{"compound": "N-Nb2O5", "space_group": "C2/m", "method": "hybrid DFT (HSE06)", "theoretical least direct gap [eV]": 3.49, "experiment": "Nb2O5 (orthorhombic, Pbam): band gap = 3.5 eV"}
{"compound": "rock-salt CaPo", "method": "hybrid DFT (HSE06)", "theoretical least direct gap [eV]": 2.41, "theoretical band gap with spin-orbit coupling [eV]": 1.26}
{"compound": "LaSbTe", "space_group": "Pnma", "method": "hybrid DFT (HSE06)", "theoretical least direct gap [eV]": 0.83}
{"compound": "BiZnVO5", "space_group": "P21/c", "method": "hybrid DFT (HSE06)", "theoretical least direct gap [eV]": 4.31}
{"compound": "YCrO3", "space_group": "Pnma", "method": "hybrid DFT (HSE06)", "theoretical least direct gap [eV]": 4.51}
{"compound": "La6WO12", "space_group": "R-3", "method": "hybrid DFT (HSE06)", "theoretical least direct gap [eV]": 4.63}
{"compound": "SrSi6N8", "space_group": "Imm2", "method": "hybrid DFT (HSE06)", "theoretical least direct gap [eV]": 4.86}
{"compound": "AuAsS", "space_group": "Pca21", "method": "hybrid DFT (HSE06)", "theoretical least direct gap [eV]": 1.24}